Calculated properties

- Ti<sub>5</sub>Pt intermetallic (P2/m): r2SCAN-L mean density of states in a window of roughly ±0.4 eV centred on E<sub>F</sub> 1.312 states/eV per atom